Computed values

At the ωB97M-V/SMD//B3LYP-D4 level, the first intermediate in the aqueous cleavage of the Ga-As bond of Ga(OH)2(H2O)-AsH2 (a cluster model of GaAs) by H3PO4 (2 further explicit waters, etchant at 1 mol/L, a path on which the metal first binds the new group; at this point: with the bond whole and a new group other than water on the metal) shows a Wiberg bond order between the central Ga and the leaving As of 1.02, a q_IAO(central Ga) of 1.06 e and an IAO charge on the leaving As of -0.07 e. According to ωB97M-V/SMD//B3LYP-D4, the 2nd intermediate of Ga-As scission in GaAs wet etching (etchant H3PO4, water solvent, cluster model Ga(OH)2(H2O)-AsH2) (6 further explicit waters, etchant at 1 mol/L, a path on which the metal first binds the new group; at this point: with the bond whole and a new group other than water on the metal) has a Wiberg bond order between the central Ga and the leaving As of 0.69, a q_IAO(central Ga) of 1.15 e and an IAO charge on the leaving As of 0.40 e. At the ωB97M-V/SMD//B3LYP-D4 level, the intermediate in the aqueous cleavage of the Ga-As bond of Ga(OH)2(H2O)-AsH2 (a cluster model of GaAs) by water (6 further explicit waters, in pure water, hydrolysis; at this point: with the bond whole and no new group other than water on the metal) shows a Wiberg bond order between the central Ga and the leaving As of 0.40, a q_IAO(central Ga) of 1.21 e and an IAO charge on the leaving As of 0.28 e.